Simulation summary

When the Hᵢ⁰ defect in Co₅Se₈ [I-4m2, No. 119] (supercell of 26 atoms) is calculated with PBEsol, the density of states N(E) averaged over approximately E_F ± 0.4 eV is 0.562 states/eV per atom.